PBEsol predicts that Ga4Au2Sc3 (C2/m) has a mean density of states in a window of roughly ±0.2 eV centred on EF of 0.542 states/eV per atom, a Voigt–Reuss–Hill shear modulus of 54.41 GPa, an E_Hill of 138.7 GPa, an isotropic Poisson ratio (VRH) of 0.274, an isotropic aggregate VP of 4.559 km/s and a polycrystalline transverse sound velocity of 2.543 km/s. WC predicts that La4CoTe2 (I4/mmm) has a mean density of states in a window of roughly ±0.2 eV centred on EF of 0.791 states/eV per atom. PBEsol predicts that a (11-20)-oriented AlCu2Ca surface (R3m) (6.3 Å film) has a mean density of states in a window of roughly ±0.2 eV centred on EF of 0.537 states/eV per atom. HSE06 predicts that Ga3Ni2Ru (P4/mmm) has a mean density of states in a window of roughly ±0.2 eV centred on EF of 0.256 states/eV per atom. PBEsol gives a (10-10)-oriented O3-MoLiO2 surface (5.6 Å film) a mean density of states in a window of roughly ±0.2 eV centred on EF of 0.370 states/eV per atom. vdW-DF-cx gives Al4Ni2CoIr (I4mm) a mean density of states in a window of roughly ±0.2 eV centred on EF of 0.539 states/eV per atom. r2SCAN+SOC predicts that a (110)-oriented GaIr2W surface (P4/mmm) (10.0 Å film) (remark: doubtful) has a mean density of states in a window of roughly ±0.2 eV centred on EF of 0.563 states/eV per atom. HSE06 gives Ba2Sr3Ca4 (C2/m) a mean density of states in a window of roughly ±0.2 eV centred on EF of 1.071 states/eV per atom. r2SCAN+SOC predicts that a (001)-oriented Y2MgS3 surface (I4/mmm) (8.2 Å film) has a mean density of states in a window of roughly ±0.2 eV centred on EF of 0.530 states/eV per atom. LDA predicts that the (11-20) surface of Ru2RhCoAl4 (R3m) (8.3 Å film) has a mean density of states in a window of roughly ±0.2 eV centred on EF of 0.841 states/eV per atom. r2SCAN gives the (001) surface of NbCoGe (Pnma) (3.5 Å film) a mean density of states in a window of roughly ±0.2 eV centred on EF of 1.149 states/eV per atom. PBEsol gives Mg6Si2N (Fm-3m) a mean density of states in a window of roughly ±0.2 eV centred on EF of 0.407 states/eV per atom, a Voigt–Reuss–Hill shear modulus of 40.82 GPa, an E_Hill of 101.5 GPa, a single-crystal elastic constant C11 of 104.0 GPa, a single-crystal elastic constant C12 of 46.88 GPa and a single-crystal elastic constant C44 of 51.85 GPa. optPBE-vdW predicts that a (10-10)-oriented ZnCoLa surface (P-62m) (18.2 Å film) has a mean density of states in a window of roughly ±0.2 eV centred on EF of 0.642 states/eV per atom. WC gives the (101) surface of YB2C2 (I4/mcm) (8.5 Å film) a mean density of states in a window of roughly ±0.2 eV centred on EF of 0.180 states/eV per atom. HSE06 gives a (001)-oriented In2IrBa surface (Cmcm) (8.1 Å film) a mean density of states in a window of roughly ±0.2 eV centred on EF of 0.545 states/eV per atom. PBEsol predicts that AlAuHf (P-6m2) has a mean density of states in a window of roughly ±0.2 eV centred on EF of 0.506 states/eV per atom, a Fermi-surface average of vF of 4.938 10⁵ m/s, a Voigt–Reuss–Hill shear modulus of 73.40 GPa, an E_Hill of 188.9 GPa, a single-crystal elastic constant C11 of 266.7 GPa and a single-crystal elastic constant C12 of 110.9 GPa. r2SCAN gives a film with its surfaces parallel to the (100) planes of ScGeTe (about 10 Å thick (on the ordered crystal's own axes), with S for the outermost Te) (remark: doubtful: this method may have relaxed the cell to another structure than the given one) a mean density of states in a window of roughly ±0.2 eV centred on EF of 0.382 states/eV per atom. PBEsol predicts that MnTaGe (P-62m) has a mean density of states in a window of roughly ±0.2 eV centred on EF of 0.607 states/eV per atom, an electron spin polarization in an energy window around EF of 33.62 % and a maximum site-projected spin moment of 0.718 Bohr magnetons. SCAN+rVV10 predicts that the (100) surface of ScPt2Zn (I-4m2) (3.8 Å film) has a mean density of states in a window of roughly ±0.2 eV centred on EF of 0.482 states/eV per atom. LDA predicts that a (100)-oriented CrB-type ScSi surface (Cmcm) (5.9 Å film) has a mean density of states in a window of roughly ±0.2 eV centred on EF of 1.193 states/eV per atom. HSE06 predicts that the (001) surface of IrNi2 (I4/mmm) (10.3 Å film) has a mean density of states in a window of roughly ±0.2 eV centred on EF of 1.059 states/eV per atom. r2SCAN+SOC predicts that a (100)-oriented Nb4Ta2CN5 surface (C2/m) (16.9 Å film) has a mean density of states in a window of roughly ±0.2 eV centred on EF of 0.318 states/eV per atom. rVV10 predicts that a nanosheet of Mo2ZrSe4Te2 (Cm) (2 layers) has a mean density of states in a window of roughly ±0.2 eV centred on EF of 0.515 states/eV per atom. HSE06 gives a (10-10)-oriented GaPdLa surface (P-62m) (6.2 Å film) (remark: doubtful) a mean density of states in a window of roughly ±0.2 eV centred on EF of 0.590 states/eV per atom.